DFT results

Crystal	Symmetry	System	Method	Remark	Result
NbW7	P4/mmm	-	r2SCAN+SOC	-	average DOS within approximately ±0.2 eV of the Fermi level 0.341 states/eV per atom
HfGa2	Cmcm	-	LAK	doubtful	average DOS within approximately ±0.2 eV of the Fermi level 0.446 states/eV per atom
Fe3CuO	Pm-3m	-	BEEF-vdW	-	average DOS within approximately ±0.2 eV of the Fermi level 0.787 states/eV per atom; DOS spin polarization near EF -78.65 %; GH 67.43 GPa; E_VRH 176.4 GPa; C11 284.3 GPa; C12 88.17 GPa
TiV3C3	R3m	-	r²SCAN	-	average DOS within approximately ±0.2 eV of the Fermi level 0.683 states/eV per atom
Ba2Ag4CuGe3	P-4m2	-	r²SCAN	-	average DOS within approximately ±0.2 eV of the Fermi level 0.405 states/eV per atom
Co3IrN	Pm-3m	-	r2SCAN-L	-	average DOS within approximately ±0.2 eV of the Fermi level 1.289 states/eV per atom; DOS spin polarization near EF -47.83 %; max. atomic spin moment ms 1.478 Bohr magnetons
Sc5SbTe4	Immm	on the lattice of Sc5AsTe4	PBEsol	-	average DOS within approximately ±0.2 eV of the Fermi level 0.596 states/eV per atom
MnAuIn	I4mm	-	PBEsol	-	average DOS within approximately ±0.2 eV of the Fermi level 0.594 states/eV per atom; Fermi velocity averaged over the Fermi surface 4.676 10⁵ m/s; DOS spin polarization near EF -43.17 %; GH 29.23 GPa; E_VRH 79.31 GPa; C11 114.7 GPa
B2 CoGa	Pm-3m	at 5 GPa	r²SCAN	-	average DOS within approximately ±0.2 eV of the Fermi level 0.595 states/eV per atom; Fermi velocity averaged over the Fermi surface 2.717 10⁵ m/s
MgSn3S2Se2	R-3m	-	LDA	-	average DOS within approximately ±0.2 eV of the Fermi level 0.040 states/eV per atom
ordered FeS0.25Te0.75	P4mm	-	TM	-	average DOS within approximately ±0.2 eV of the Fermi level 0.673 states/eV per atom; DOS spin polarization near EF 42.22 %; max. atomic spin moment ms 2.111 Bohr magnetons
Ti2VMo2	R-3m	at 4 GPa	vdW-DF3-opt2	-	average DOS within approximately ±0.2 eV of the Fermi level 1.266 states/eV per atom